DFT results

[SCAN0] YInSe3 [R3m]: computed minimum vertical band gap = 2.443 eV
[AM05+U] cubic Zn3PbS4 [P-43m, No. 215]: computed VBM–CBM gap = 0.78 eV
[HSEsol] Mg2IrPtCu4 [I4/mmm]: lowest Γ-point phonon frequency excluding acoustic modes (imaginary reported as negative) = 68.92 1/cm
[r2SCAN+D3(BJ)] ZrS2 [R-3m], -0.5% biaxial strain in the (0001) plane: cell volume per atom = 22.8 Å3/atom
[DFT (r2SCAN)] hexagonal NbTi2Ge3 [P-6m2, No. 187]: density of states N(E) averaged over approximately E_F ± 0.2 eV = 0.559 states/eV per atom, direction-averaged Drude plasma frequency = 5.062 eV, intraband plasma energy for polarisation parallel to the basal plane = 5.778 eV, unscreened plasma frequency along c = 3.178 eV, direction-averaged resistivity scaling figure of merit (ρ_0λ) = 11.65 10⁻¹⁶ Ω m², bulk resistivity × MFP, basal plane = 9.164 10⁻¹⁶ Ω m²
[r2SCAN+D4] hexagonal CdBaCO3F2 [P63/m, No. 176]: lowest Γ-point phonon frequency excluding acoustic modes (imaginary reported as negative) = 65.55 1/cm, average high-frequency dielectric constant = 2.874, directionally averaged long-wavelength refractive index = 1.695, n_e − n_o = -0.109
[MACE-MPA-0 (machine-learned potential)] trigonal Al3Ga3P2Sb4 [P3m1, No. 156]: heat of formation = -0.20 eV atom⁻¹
[SevenNet-l3i5 (machine-learned potential)] tetragonal GaAgSe2 [P-4m2, No. 115]: lowest Γ-point phonon frequency excluding acoustic modes (imaginary reported as negative) = 39.88 1/cm
[M06] tetragonal ordered Ba0.5Sr0.5Te [P4/mmm, No. 123]: computed VBM–CBM gap = 3.00 eV
[TASK] tetragonal GaLiS2 [I-42d, No. 122]: harmonic mean of the directional hole effective masses = 0.697 m_0
[vdW-DF3-opt2] tetragonal CuLiC2 [P4/mmm, No. 123]: heat of formation = 0.30 eV atom⁻¹
[DFT (r2SCAN)] rhombohedral Zn2Be3S3Se2 [R3m, No. 160] (remark: without LO-TO splitting): highest-frequency Γ mode without LO–TO splitting = 609 1/cm